crystal; system; functional; top-layer O Bader charge [e]; Bader charge of O in the second atomic layer [e]; q_Bader(O), third atomic layer [e]; q_Bader(O), fourth atomic layer [e]; QTAIM charge of the O atom in the sixth atomic layer [e]
clean (110)-oriented InP surface; neutral O atom on P's site, 1.47 nm² supercell; r2SCAN+rVV10; -1.26; -1.27; -1.27; -1.27; -1.27